rock-salt CaO (space group Fm-3m) | MACE-MPA-0+D3(BJ) (machine-learned potential) | longitudinal speed of sound in a polycrystal 8.020 km/s | transverse speed of sound in a polycrystal 4.831 km/s | elastic Debye temperature 664.8 K [observed: longitudinal speed of sound 8.118 km/s (rock salt, 298 K, Hill average of single-crystal constants, ultrasonic pulse), transverse speed of sound 4.93 km/s (rock salt, polycrystal), Debye temperature 674.9 K (rock salt, single crystal, 298 K, from elastic constants, Hill average from single-crystal constants)]